Calculations on the (11-20) face of ordered Sc0.75In0.25N [#166] (8.1 Å film) with DFT (PBE) yield an ionization energy of 3.73 eV.